{"formula": "ScAgPo2", "sg": "P3m1", "xc": "r²SCAN+rVV10", "formation energy [eV/atom]": -0.6}
{"formula": "MgCdZn2Se4", "sg": "I-42m", "xc": "r²SCAN+rVV10", "formation energy [eV/atom]": -0.9}
{"formula": "CaZnSeS", "sg": "P3m1", "xc": "HSE06", "formation energy [eV/atom]": -1.4}
{"formula": "Be16Si15CAs32", "sg": "I-4", "xc": "r²SCANh", "formation energy [eV/atom]": -0.3}
{"formula": "NbZnAl2", "sg": "P4/mmm", "xc": "r²SCAN+rVV10", "formation energy [eV/atom]": -0.3}
{"formula": "AgCrP2S6", "sg": "C2/c", "xc": "r²SCAN+rVV10", "formation energy [eV/atom]": -0.5}
{"formula": "La3BiO6", "sg": "R-3", "xc": "r2SCAN", "formation energy [eV/atom]": -3.1}
{"formula": "Mo3Mn3B4", "sg": "Amm2", "xc": "r2SCAN", "formation energy [eV/atom]": -0.4}
{"formula": "CdI2-type ZrSe2", "xc": "r²SCAN+rVV10", "formation energy [eV/atom]": -1.6}
{"formula": "ThCr2Ge2C", "sg": "P4/mmm", "xc": "r²SCAN+rVV10", "formation energy [eV/atom]": -0.4}
{"formula": "YCu4Al", "sg": "Cmmm", "xc": "r2SCAN", "formation energy [eV/atom]": -0.3}
{"formula": "BiSbSi2Te6", "sg": "R3", "xc": "r²SCAN+rVV10", "formation energy [eV/atom]": -0.2}